When tetragonal Hf3 Pt1 Ru2 (P4/mmm, No. 123) is calculated with PBEsol, the mean atomic volume is 17.0 Å³/atom.
When LaIn2BiTe4 (P2/m) (+1.2% biaxial strain in the (001) plane) is calculated with SevenNet-l3i5 (machine-learned potential) (remark: without LO-TO splitting), the maximum zone-center phonon frequency (no LO-TO splitting) is 108 cm^-1.
When monoclinic As1 Ba2 La1 O6 (C2/m, No. 12) is calculated with r2SCAN, the calculated density is 6.524 g/cm³, the mean nearest-neighbour distance is 2.131 Å, the cell length a is 10.30 Å, the cell parameter along the b axis is 5.947 Å, the c-axis length is 5.947 Å and the conventional unit cell angle β is 125.3 deg.
We ran r2SCAN on cubic Al1 Cu1 Ir1 Nb1 (F-43m, No. 216) and found that its polycrystalline shear modulus in the Voigt-Reuss-Hill approximation is 39.05 GPa, its Hill Young's modulus EH is 110.5 GPa, its single-crystal elastic constant C11 is 227.2 GPa, its single-crystal elastic constant C12 is 207.6 GPa, its single-crystal elastic constant C44 is 88.67 GPa and its νH is 0.414.